a shorted capacitor of polar (Pca21) Hf0.5Zr0.5O2 (001) between Au(111) electrodes, 8 cation planes thick, ordered alloy, fcc Au strained to fit the film, abrupt single-domain model, polarization counted from cubic fluorite | TASK on r2SCAN+rVV10 geometries (remark: not checked against measurements; an electrode reconstructed) | internal electric field along the film normal (positive along the polarization) -0.2 MV/cm
a shorted capacitor of monoclinic (P21/c) Hf0.5Zr0.5O2 (001) between Si-ended CoSi2(001) electrodes, 8 cation planes thick, ordered alloy, clamped to the polar phase's lattice, twofold axis a along the polar phase's long axis, fluorite-type CoSi2 strained to fit the film, abrupt single-domain model | LDA on r2SCAN+rVV10 geometries (remark: not checked against measurements; the electrode is strained by up to 5.1%) | out-of-plane electric field strength in the film 0.0 MV/cm
wurtzite-structured Al$_{0.67}$Sc$_{0.33}$N(0001) thin film with zirconium-terminated ZrB$_{2}$(0001) top and bottom electrodes shorted together, 8 cation layers thick, ordered alloy with zigzag minority-cation chains, AlB$_{2}$-type ZrB$_{2}$ strained to match the film, abrupt interfaces, single domain | RPBE on r2SCAN+rVV10 geometries (remark: not checked against measurements; carriers spilled into the film in r2SCAN+rVV10, so barriers and fields reflect a pinned band edge, not the interface) | internal electric field along the film normal (positive along the polarization) 8.0 MV/cm
FE BaTiO$_{3}$ (tetragonal, P4mm, (001) orientation) between the Ir-terminated faces of two IrAl(001) electrodes shorted together, 16 cation planes thick, ending in TiO2 below and BaO above, CsCl-type IrAl strained to fit the film, abrupt single-domain model, polarized toward the top interface | LDA on r2SCAN+rVV10 geometries (remark: not checked against measurements; the electrode is strained by up to 6.2%; a band edge may be pinned at the Fermi level) | internal electric field along the film normal (positive along the polarization) 1.0 MV/cm
RhAl(110)/Pca2_1-Hf$_{0.5}$Zr$_{0.5}$O$_{2}$(001)/RhAl(110) heterostructure under short-circuit boundary conditions, idealized single-domain stack with sharp interfaces, ordered alloy film of 8 cation planes, its in-plane lattice imposed on RhAl (CsCl prototype), polarization taken as the change from cubic fluorite | TASK on r2SCAN+rVV10 geometries (remark: not checked against measurements) | internal electric field along the film normal (positive along the polarization) 2.5 MV/cm
a shorted capacitor of wurtzite Al0.75Y0.25N (0001) between N-ended NbN(111) electrodes, 8 cation planes thick, ordered alloy with zigzag chains of the rarer cation, rock-salt NbN strained to fit the film, abrupt single-domain model | r2SCAN+rVV10 (remark: not checked against measurements; the electrode is strained by up to 7.4%; an electrode reconstructed) | internal electric field along the film normal (positive along the polarization) -1.5 MV/cm
a shorted capacitor of tetragonal (P4mm) BaTiO3 (001) between Cr(001) electrodes, 16 cation planes thick, ending in TiO2 below and BaO above, bcc Cr strained to fit the film, single domain, polarized away from the top interface, reached by spontaneous reversal from the opposite polarity | PBEsol on r2SCAN+rVV10 geometries (remark: not checked against measurements; carriers spilled into the film in r2SCAN+rVV10, so barriers and fields reflect a pinned band edge, not the interface) | internal electric field along the film normal (positive along the polarization) 1.7 MV/cm
wurtzite-phase Al$_{0.67}$Sc$_{0.33}$N(0001) layer between two platinum (111) contacts held at the same potential, 8 cation planes thick, ordered alloy with zigzag chains of the rarer cation, fcc Pt strained to fit the film, abrupt single-domain model, with 1/3 N removed for each outermost cation at its top interface, polarized toward the top interface | PBEsol on r2SCAN+rVV10 geometries (remark: not checked against measurements; a band edge may be pinned at the Fermi level) | internal electric field along the film normal (positive along the polarization) -6.8 MV/cm
wurtzite-phase Al$_{0.67}$Sc$_{0.33}$N(0001) layer between two molybdenum (110) contacts held at the same potential, 8 cation planes thick, ordered alloy with zigzag chains of the rarer cation, bcc Mo strained to fit the film, abrupt single-domain model, with 1 N added for each outermost cation at its top interface, polarized toward the top interface | TASK on r2SCAN+rVV10 geometries (remark: not checked against measurements) | internal electric field along the film normal (positive along the polarization) 6.0 MV/cm
short-circuited LaNiO$_{3}$/BaTiO$_{3}$/LaNiO$_{3}$ (001) capacitor with a tetragonal P4mm film and LaO-terminated electrodes, 17 cation layers, TiO$_{2}$-terminated, cubic perovskite LaNiO$_{3}$ strained to match the film, abrupt interfaces, single domain | RPBE on r2SCAN+rVV10 geometries (remark: not checked against measurements; carriers spilled into the film in r2SCAN+rVV10, so barriers and fields reflect a pinned band edge, not the interface) | internal electric field along the film normal (positive along the polarization) -2.5 MV/cm
a shorted capacitor of polar (Pca21) Hf0.5Zr0.5O2 (001) between W(110) electrodes, 8 cation planes thick, ordered alloy, bcc W strained to fit the film, abrupt single-domain model, polarization counted from cubic fluorite, with 1/2 F added for each outermost cation at its top interface, polarized toward the top interface | TASK on r2SCAN+rVV10 geometries (remark: not checked against measurements) | internal electric field along the film normal (positive along the polarization) 1.8 MV/cm
wurtzite-phase Al$_{0.67}$Sc$_{0.33}$N(0001) layer between two aluminum (111) contacts held at the same potential, 8 cation planes thick, ordered alloy with zigzag chains of the rarer cation, fcc Al strained to fit the film, abrupt single-domain model, with 1 N added for each outermost cation at its top interface, polarized toward the top interface | PBEsol on r2SCAN+rVV10 geometries (remark: not checked against measurements; an electrode reconstructed; a band edge is near the Fermi level in r2SCAN+rVV10, so carriers may spill into the film) | internal electric field along the film normal (positive along the polarization) -3.6 MV/cm
a shorted capacitor of wurtzite Al0.67Sc0.33N (0001) between N-ended TiN(111) electrodes, 8 cation planes thick, ordered alloy with zigzag chains of the rarer cation, rock-salt TiN strained to fit the film, abrupt single-domain model | r2SCAN+rVV10 (remark: not checked against measurements; the electrode is strained by up to 5.6%) | internal electric field along the film normal (positive along the polarization) 0.1 MV/cm
shorted MIM structure with TiC(001) plates and a (001)-oriented P4mm KNbO$_{3}$ insulator, 16 cation planes thick, ending in NbO2 below and KO above, rock-salt TiC strained to fit the film, abrupt single-domain model, polarized toward the top interface | LDA on r2SCAN+rVV10 geometries (remark: not checked against measurements; the electrode is strained by up to 8.1%; sensitive to the k-mesh; carriers spilled into the film in r2SCAN+rVV10, so barriers and fields reflect a pinned band edge, not the interface) | internal electric field along the film normal (positive along the polarization) -1.8 MV/cm
a shorted capacitor of wurtzite GaN (0001) between O-ended RuO2(101) electrodes, 8 cation planes thick, rutile RuO2 strained to fit the film, single domain | LDA on r2SCAN+rVV10 geometries (remark: not checked against measurements; the electrode is strained by up to 5.2%; an electrode reconstructed; an interface reacted) | internal electric field along the film normal (positive along the polarization) -4.0 MV/cm
short-circuited SrRuO$_{3}$/BaTiO$_{3}$/SrRuO$_{3}$ (001) capacitor with a tetragonal P4mm film and SrO-terminated electrodes, 17 cation-containing layers, TiO$_{2}$ facing the electrodes, film at -3% equibiaxial strain, cubic SrRuO$_{3}$ perovskite strained into registry with it, atomically abrupt, monodomain | PBEsol on r2SCAN+rVV10 geometries (remark: not checked against measurements; sensitive to spin; carriers spilled into the film in r2SCAN+rVV10, so barriers and fields reflect a pinned band edge, not the interface) | internal electric field along the film normal (positive along the polarization) -3.8 MV/cm
a shorted capacitor of polar (Pca21) Hf0.5Zr0.5O2 (001) between Pt(111) electrodes, 8 cation planes thick, ordered alloy, fcc Pt strained to fit the film, abrupt single-domain model, polarization counted from cubic fluorite | LDA on r2SCAN+rVV10 geometries (remark: not checked against measurements; the electrode is strained by up to 5.7%; an electrode reconstructed) | internal electric field along the film normal (positive along the polarization) 0.7 MV/cm
shorted MIM structure with TiC(001) plates and a (001)-oriented P4mm BaTiO$_{3}$ insulator, 17 cation planes thick, ending in TiO2, rock-salt TiC strained to fit the film, abrupt single-domain model | r2SCAN+rVV10 (remark: not checked against measurements; the electrode is strained by up to 8.2%; carriers spilled into the film in r2SCAN+rVV10, so barriers and fields reflect a pinned band edge, not the interface) | internal electric field along the film normal (positive along the polarization) -2.4 MV/cm
tetragonal (P4mm) BaTiO$_{3}$(001) sandwiched between short-circuited Pt(001) electrodes, ferroelectric thickness 17 cation layers, BaO terminal planes, -2% strain along both in-plane axes, fcc platinum contacts strained to match the film, ideally abrupt interfaces, one domain | TASK on r2SCAN+rVV10 geometries (remark: not checked against measurements) | internal electric field along the film normal (positive along the polarization) 1.4 MV/cm
zero-bias MIM junction of FE HfO$_{2}$(001) (Pca2_1) with Ir(111) on both sides, 8-cation-layer monodomain film, abrupt interfaces, face-centered cubic iridium strained to match, cubic fluorite as the polarization reference | self-consistent HSE06 on r2SCAN+rVV10 geometries (remark: not checked against measurements; the electrode is strained by up to 6.4%; a hybrid is unreliable in the metal) | internal electric field along the film normal (positive along the polarization) -0.1 MV/cm
short-circuited Ti/wz-AlN/Ti heterostructure with all layers (0001)-oriented, 8 cation planes thick, hcp Ti strained to fit the film, single domain | RPBE on r2SCAN+rVV10 geometries (remark: not checked against measurements; the electrode is strained by up to 5.9%; an interface reacted) | internal electric field along the film normal (positive along the polarization) 5.8 MV/cm
short-circuited SrMoO$_{3}$/BaTiO$_{3}$/SrMoO$_{3}$ (001) capacitor with a tetragonal P4mm film and SrO-terminated electrodes, 17 cation layers, TiO$_{2}$-terminated, cubic perovskite SrMoO$_{3}$ strained to match the film, abrupt interfaces, single domain | r2SCAN+rVV10 (remark: not checked against measurements; carriers spilled into the film in r2SCAN+rVV10, so barriers and fields reflect a pinned band edge, not the interface) | internal electric field along the film normal (positive along the polarization) -1.5 MV/cm
a shorted capacitor of polar (Pca21) Hf0.5Zr0.5O2 (001) between Mo(110) electrodes, 8 cation planes thick, ordered alloy, bcc Mo strained to fit the film, abrupt single-domain model, polarization counted from cubic fluorite, with 1/2 H added for each outermost cation at its top interface, polarized away from the top interface | RPBE on r2SCAN+rVV10 geometries (remark: not checked against measurements) | internal electric field along the film normal (positive along the polarization) -0.8 MV/cm
zero-bias MIM junction of FE ZrO$_{2}$(001) (Pca2_1) with Ag(111) on both sides, 8-cation-layer monodomain film, abrupt interfaces, face-centered cubic silver strained to match, cubic fluorite as the polarization reference | TASK on r2SCAN+rVV10 geometries (remark: not checked against measurements; the electrode is strained by up to 5.3%) | internal electric field along the film normal (positive along the polarization) -0.4 MV/cm
wurtzite-structured GaN(0001) thin film with nitrogen-terminated WN(0001) top and bottom electrodes shorted together, ferroelectric: 8 cation layers, single domain, electrodes: NiAs-type WN strained to the ferroelectric, interfaces: abrupt | PBEsol in Quantum ESPRESSO on r2SCAN+rVV10 geometries (remark: not checked against measurements; an electrode reconstructed) | internal electric field along the film normal (positive along the polarization) 0.4 MV/cm
ferroelectric o-phase (Pca21) HfO$_{2}$ (001) layer between two grounded Nb-terminated NbN (111) contacts, monodomain film of 8 cation layers, rocksalt NbN electrodes strained to the film lattice, sharp interfaces, P relative to cubic fluorite | LDA on r2SCAN+rVV10 geometries (remark: not checked against measurements) | internal electric field along the film normal (positive along the polarization) 3.5 MV/cm
short-circuited Ti/wz-Ga$_{0.67}$Sc$_{0.33}$N/Ti heterostructure with all layers (0001)-oriented, single-domain film of 8 cation layers, zigzag-chain ordering of the minority cation, hcp Ti coherently strained to the film | r2SCAN+rVV10 (remark: not checked against measurements; an electrode reconstructed; an interface reacted) | internal electric field along the film normal (positive along the polarization) 3.2 MV/cm
tetragonal (P4mm) BaTiO$_{3}$(001) sandwiched between short-circuited Pd(001) electrodes, 17 cation planes thick, ending in TiO2, fcc Pd strained to fit the film, abrupt single-domain model | PBEsol on r2SCAN+rVV10 geometries (remark: not checked against measurements; carriers spilled into the film in r2SCAN+rVV10, so barriers and fields reflect a pinned band edge, not the interface) | internal electric field along the film normal (positive along the polarization) -1.7 MV/cm
a shorted capacitor of tetragonal (P4mm) PbTiO3 (001) between Ir(001) electrodes, 17 cation planes thick, ending in TiO2, fcc Ir strained to fit the film, abrupt single-domain model | r2SCAN+rVV10 (remark: not checked against measurements; carriers spilled into the film in r2SCAN+rVV10, so barriers and fields reflect a pinned band edge, not the interface) | internal electric field along the film normal (positive along the polarization) -2.7 MV/cm
ferroelectric o-phase (Pca21) Hf$_{0.5}$Zr$_{0.5}$O$_{2}$ (001) layer between two grounded Ti-terminated TiN (111) contacts, 8 cation planes thick, ordered alloy, rock-salt TiN strained to fit the film, abrupt single-domain model, polarization counted from cubic fluorite, with 1 O removed for each outermost cation at its top interface, polarized toward the top interface | PBEsol on r2SCAN+rVV10 geometries (remark: not checked against measurements; a band edge is near the Fermi level in r2SCAN+rVV10, so carriers may spill into the film) | internal electric field along the film normal (positive along the polarization) -2.9 MV/cm
wurtzite-phase Al$_{0.67}$Sc$_{0.33}$N(0001) layer between two iridium (111) contacts held at the same potential, 8 cation layers, ordered zigzag chains of the minority cation, mismatch taken up by straining the fcc Ir, abrupt interfaces, no domain walls | self-consistent HSE06 on r2SCAN+rVV10 geometries (remark: not checked against measurements; a hybrid is unreliable in the metal) | internal electric field along the film normal (positive along the polarization) 2.1 MV/cm
shorted ferroelectric capacitor of (001)-oriented ZrO$_{2}$ (space group Pca2_1) with NiO$_{2}$-terminated LaNiO$_{3}$(001) electrodes, 8 cation planes thick, cubic perovskite LaNiO3 strained to fit the film, abrupt single-domain model, polarization counted from cubic fluorite | PBEsol on r2SCAN+rVV10 geometries (remark: not checked against measurements; the electrode is strained by up to 5.7%; an electrode reconstructed; carriers spilled into the film in r2SCAN+rVV10, so barriers and fields reflect a pinned band edge, not the interface) | internal electric field along the film normal (positive along the polarization) -1.3 MV/cm